With r²SCAN+rVV10//rev-vdW-DF2, we obtain for Ta adlayer on the Si-terminated TaSi<sub>2</sub>(10-12) surface (in-plane cell area 1.53 nm²) (remark: not checked against measurements; the surface itself rearranges; lies above a mixture of thinner and denser layers in rev-vdW-DF2) a mean formation energy per adsorbate (3.9 per nm², against Ta(s)) of 0.54 eV.

With a collision-limit estimate on r²SCAN-D4//PBE0-D3(BJ), we obtain for the gas-phase reaction In(NMe2) → In + NMe2 (remark: not checked against measurements; spin-orbit coupling is treated only roughly) a log10 of an upper bound on the high-pressure rate constant in s⁻¹ (200 °C) of -8.6, a log10 of an upper bound on the high-pressure rate constant in s⁻¹ (300 °C) of -4.3 and a log10 of an upper bound on the high-pressure rate constant in s⁻¹ (400 °C) of -1.2.

Calculations on zinc blende Al0.75Sc0.25N with Ge on 18.8% of the cation sites and compensating vacancies on 6.25% of the cation sites (stress-free, one quasi-random Al24Sc12Ge9N48 cell) with DFT-LDA (remark: not checked against measurements) yield an energy relative to the wurtzite phase of 64.7 meV per formula unit.

With harmonic transition-state theory on r²SCAN+rVV10//rev-vdW-DF2, we obtain for the reaction Me-amd* + HI* → HMe-amd* + I* on Ir(111) (HMe-amd: N,N'-dimethylacetamidine, Me-amd: N,N'-dimethylacetamidinate) (remark: the same calculation in rev-vdW-DF2 missed its lab check on barriers) a log10 of the forward rate constant in s⁻¹ (200 °C, per site at unit coverages) of 9.3, a log10 of the forward rate constant in s⁻¹ (300 °C, per site at unit coverages) of 9.7, a log10 of the forward rate constant in s⁻¹ (400 °C, per site at unit coverages) of 10.0 and a log10 of the backward rate constant in s⁻¹ (300 °C, per site at unit coverages) of -2.7.